orthorhombic As₄Cd₂Ge (Pnma, no. 62), Ni incorporated on the Ge sublattice, 1 out of 4 by HSE06 (remark: doubtful) => calculated gap between filled and empty levels 0.000 eV
orthorhombic HfO₈Sn₃ (Immm, no. 71), neutral Sn vacancy (site 1 of 2), simulation box of 24 atoms by DD-r²SCANH => calculated gap between filled and empty levels 1.038 eV, net spin moment of the cell 4 μB, largest spin moment on one atom 0.722 μB
rhombohedral gallium(II) sulfide (R3̄m, no. 166), Co incorporated on the Ga sublattice, 1 out of 14 by DD-r²SCANH => calculated gap between filled and empty levels 1.194 eV, net spin moment of the cell 2 μB, largest spin moment on one atom 2.269 μB
In7GaTe3Se5 (P3m1), neutral Se vacancy (site 2 of 5), 48-atom cell by LDA => calculated gap between filled and empty levels 0.168 eV
Cd7HgS6Te2 (P3m1), P substituting for S (site 1 of 6), 1 in 18 by PBEsol => calculated gap between filled and empty levels 0.000 eV
monoclinic Hg₇Te₈Zn (Pm, no. 6) by PBEsol => calculated gap between filled and empty levels 0.000 eV
scheelite-type zirconium silicate, Ru incorporated on the Zr sublattice, 1 out of 4 by GW (G0W0 from HSE06) => calculated gap between filled and empty levels 2.512 eV
rhombohedral Al₆GaN₃P₄ (R3m, no. 160), neutral N vacancy (next to 3 Al and 1 Ga), simulation box of 42 atoms by PBEsol => calculated gap between filled and empty levels 0.000 eV
tetragonal Cl₄FePd (I4̄, no. 82) by SCAN => calculated gap between filled and empty levels 0.049 eV
zinc-blende AlAs (F-43m), Ir substituting for Al, 1 in 27 by PBEsol => calculated gap between filled and empty levels 0.000 eV
wurtzite-stannite Cu₂MgS₄Si, Re incorporated on the Cu sublattice, 1 out of 8 by LDA => calculated gap between filled and empty levels 0.122 eV
rhombohedral Cd₄Hg₃S₆Se (R3m, no. 160) by HSE06 => calculated gap between filled and empty levels 0.657 eV